When the barium tantalum sulfide Ba3Ta2S8 (P2/m, no. 10) is calculated with r²SCAN+rVV10, the electron effective mass m* is 0.53 m_e.

When V3As2O9 (P4bm, no. 100) is calculated with r²SCAN+U+rVV10, the electron effective mass m* is 6.00 m_e.

When Tl3PO3S (P6_3, no. 173) is calculated with r²SCAN+rVV10, the electron effective mass m* is 0.61 m_e.

We ran r2SCAN on AgZn2WO6 (P1) and found that its electron effective mass m* is 9.50 m_e.

When the vanadium fluoride VF5 (Pnma, no. 62) is calculated with r²SCAN+rVV10, the electron effective mass m* is 5.40 m_e.

When In3UI2Cl6 (C2/m, no. 12) is calculated with r²SCAN+U, the electron effective mass m* is 0.63 m_e.

When C15H13N5O (P-1, no. 2) is calculated with r²SCAN+rVV10, the electron effective mass m* is 12.00 m_e.

We ran r²SCAN+U+rVV10 on MnSnGe2Br8 (P-1) and found that its electron effective mass m* is 0.58 m_e.

When the rubidium silver germanide Rb3AgGe4 (Pmmn, no. 59) is calculated with r2SCAN, the electron effective mass m* is 0.58 m_e.

When Al2CO (P-4m2) is calculated with r2SCAN, the electron effective mass m* is 0.29 m_e.

We ran r²SCAN+rVV10 on the sodium yttrium neptunium sulfide Na2Y2NpS6 (C2/m, no. 12) and found that its electron effective mass m* is 4.30 m_e.

When LiCaOCl (P6_3mc, no. 186) is calculated with r2SCAN, the electron effective mass m* is 0.48 m_e.

We ran r2SCAN on the cesium rubidium calcium fluoride CsRb2CaF5 (Immm, no. 71) and found that its electron effective mass m* is 0.56 m_e.

We ran r²SCAN+rVV10 on Cs2LiPuCl6 (Fm-3m) and found that its electron effective mass m* is 20.00 m_e.

We ran r²SCAN+rVV10 on C14H8CuF4N4O4 (P-1) and found that its electron effective mass m* is 17.00 m_e.

We ran r²SCAN+rVV10 on RbNaWS4 (P21/m) and found that its electron effective mass m* is 1.10 m_e.